{"compound": "the gas-phase ligand exchange Ir(CH2CHCHCH2)Cp + AlCl3 → Ir(CH2CHCHCH2)Cl + AlCpCl2", "method": "ωB97X-D3(BJ)", "internuclear separation of the reacting Ir–C bond in the first reactant [angstrom]": 2.19, "Mayer bond order of the reacting Ir-C bond in the first reactant": 2.16, "Ir Hirshfeld charge (first reactant) [e]": 0.15, "internuclear distance of the reacting Al–Cl bond in the second reactant [angstrom]": 2.07, "Mayer bond order of the reacting Al-Cl bond in the second reactant": 1.27, "Hirshfeld charge on Al in the second reactant [e]": 0.54}